Simulation summary

r2SCAN run on hexagonal Ru (P6₃/mmc), complex of an interstitial O atom and a substitutional S_Ru defect, 4.13 Å pair in a 96-site cell, 1 host atom common to both first shells, O–Ru coordination number 4 (remark: not checked against measurements; the interaction reaches far, so further shells and periodic images may matter) finished: E_bind (> 0 attractive, < 0 repulsive) = 0.770 eV